Simulation summary

With DFT-r2SCAN, we obtain for the (100) surface of Sr2Fe3O3Se2 in Pbam (ending in Fe over O) a moment within spheres of topmost atoms (Fe) of 3.04 μB. With r2SCAN+U, we obtain for the (001) surface plane of HoFeO3 (holmium ferrite) in Pnma (2 O termination above O) (remark: 4f moments left out) a moment within spheres of topmost atoms (Fe) of 3.79 μB. Calculations on the (100) surface plane of Ni5Ge in C2/m (half a plane of NiGe termination above 2 Ni) with DFT-r2SCAN yield a moment within spheres of topmost atoms (Ni) of 0.64 μB. With r2SCAN+U, we obtain for the (131) surface plane of MgCr2O4 (magnesium chromite) in Cmcm (half a plane of O termination above half a plane of MgO, half a plane of Cr2O, half a plane of MgO, half a plane of O and O) a moment within spheres of topmost atoms (Cr) of 2.34 μB.